{"compound": "HfPt4S4Se6", "space_group": "C2/m", "system": "sheet, 1 layer", "method": "N12", "E_vac − E_CBM [eV]": 4.30}
{"compound": "MgPb4S2Se3", "space_group": "R3m", "system": "(11-20) surface, 6.2 Å film", "method": "HSE06", "remark": "doubtful: the cells may differ in a second way, such as a distortion that only some of them made, so their differences needn't come from the stated change", "E_vac − E_CBM [eV]": 3.84}
{"compound": "La4N2O3(010) surface", "space_group": "C2/m", "system": "5.5 Å thick film", "method": "HSE06", "E_vac − E_CBM [eV]": 1.68}
{"compound": "zinc tantalum oxide ZnTa2O6", "space_group": "Imm2", "system": "(100) surface, 11.3 Å thick film", "method": "PBEsol", "E_vac − E_CBM [eV]": 3.37}
{"compound": "Ga2BN3(100) surface", "space_group": "Imm2", "system": "7.4 Å thick film", "method": "PBEsol", "E_vac − E_CBM [eV]": 3.65}
{"compound": "Zr3S2Se3Te", "space_group": "Cm", "system": "2D form, 2-layer", "method": "mBEEF", "E_vac − E_CBM [eV]": 5.30}
{"compound": "Hf2PtS3Se3", "system": "neutral S vacancy (V_S) (site 1 of 3) in a sheet, 27 atoms per supercell", "method": "HISS+SOC", "E_vac − E_CBM [eV]": 5.45}
{"compound": "Mg2Cd2HgS5", "space_group": "Cm", "system": "(010) surface, 6.1 Å film", "method": "PBEsol", "E_vac − E_CBM [eV]": 3.92}
{"compound": "Pb3Sn2SSe4(100) surface", "space_group": "I4/mmm", "system": "4.2 Å thick film", "method": "r²SCAN+rVV10", "E_vac − E_CBM [eV]": 3.32}
{"compound": "indium selenide InSe3", "space_group": "P1", "system": "2D form, 2-layer", "method": "PBEsol+D3(BJ)", "remark": "doubtful", "E_vac − E_CBM [eV]": 4.18}
{"compound": "calcium manganese iodide Ca2MnI6", "system": "Br at the I position (Br_I) in a sheet, 1 of 24 replaced", "method": "vdW-DF-C09", "E_vac − E_CBM [eV]": 4.16}
{"compound": "IrAsTe(001) surface", "space_group": "P21/c", "system": "15.5 Å thick film", "method": "HSE06", "E_vac − E_CBM [eV]": 4.48}
{"compound": "YZnAsO(11-20) surface", "space_group": "R-3m", "system": "7.8 Å thick film", "method": "LDA", "E_vac − E_CBM [eV]": 3.11}
{"compound": "ruthenium bismuth antimonide RuBiSb", "space_group": "P21/c", "system": "(010) surface, 13.6 Å thick film", "method": "HSE12s", "E_vac − E_CBM [eV]": 4.43}
{"compound": "Li2BaSrBi2", "space_group": "P-3m1", "system": "(11-20) surface, 9.9 Å film", "method": "HSE06", "E_vac − E_CBM [eV]": 2.51}
{"compound": "BiSbTe3", "space_group": "R3m", "system": "2D form, 1 layer thick", "method": "rev-vdW-DF2", "E_vac − E_CBM [eV]": 4.57}
{"compound": "hafnium tin sulfide HfSn2S6", "space_group": "P-31m", "system": "2D form, 3-layer", "method": "SCAN", "E_vac − E_CBM [eV]": 5.82}
{"compound": "magnesium vanadium iodide Mg2VI6", "space_group": "P-31m", "system": "2D form, 2-layer", "method": "HSE06+D3", "E_vac − E_CBM [eV]": 2.50}
{"compound": "rubidium nickel antimonide Rb2NiSb2", "space_group": "Cmcm", "system": "(100) surface, 14.7 Å thick film", "method": "PBEsol", "E_vac − E_CBM [eV]": 2.53}
{"compound": "In2AlAsSb2(100) surface", "space_group": "I-4m2", "system": "4.4 Å thick film", "method": "r²SCAN+rVV10", "E_vac − E_CBM [eV]": 3.86}
{"compound": "Cd5Se3Te2(100) surface", "space_group": "I-4m2", "system": "8.8 Å thick film", "method": "HSE06", "E_vac − E_CBM [eV]": 3.92}
{"compound": "In4GaAs4Sb", "space_group": "I-4m2", "system": "(100) surface, 8.6 Å film", "method": "HSE06", "E_vac − E_CBM [eV]": 3.83}
{"compound": "gallium aluminum phosphide Ga2Al3P5", "space_group": "C2", "system": "(100) surface, 8.6 Å thick film", "method": "HSE03", "E_vac − E_CBM [eV]": 4.50}
{"compound": "francium zinc iodide FrZnI3", "space_group": "Cmc21", "system": "(010) surface, 22.1 Å thick film", "method": "mBEEF", "E_vac − E_CBM [eV]": 2.67}